Within r2SCAN, CrCo2NiN in P4/mmm is found to have a magnetic moment per atom of 1.17 μ_B/atom.
Within r2SCAN, HfGe2 in Cmcm (+2% uniaxial strain along [001]) is found to have a maximum first-shell bond length around hafnium of 3.103 Å and an average transverse strain of -0.628 %.
Within HSE12s, Ba1 Ga2 Pb1 Zn1 in Imm2, orthorhombic is found to have a volume of 25.4 Å³ per atom.
Within vdW-DF-C09, alpha-WCl6 (remark: doubtful) is found to have an electron band mass of 0.85 m_e.
Within PBEsol, Mg2 S2 Te1 Zn1 in Cmc21, orthorhombic is found to have a calculated band gap E_g of 2.46 eV.
Within r2SCAN, Mn1 Sb4 Se8 in R-3m, rhombohedral (+0.8% equibiaxial strain in (0001)) is found to have an average DOS within approximately ±0.4 eV of the Fermi level of 0.402 states/eV per atom, a spin polarization ratio near the Fermi energy of 10.53 %, a maximum atom-resolved spin moment of 4.258 μ_B, a strain energy E_s of 0.823 meV atom⁻¹ and a mean in-plane stress (negative in compression) of 0.675 GPa.
Cu2 S4 Sn1 Zn1 in Pm, monoclinic was studied in SCAN+rVV10 (remark: doubtful: it includes the strain energy of another functional's geometry), where its relative energy vs. Pmn21 ordering equals 42.07 meV atom⁻¹.
Within PET-OMat-S (machine-learned potential), Lu1 Sc1 Se2 in P-3m1, trigonal is found to have a formation energy from the elements of -1.60 eV per atom.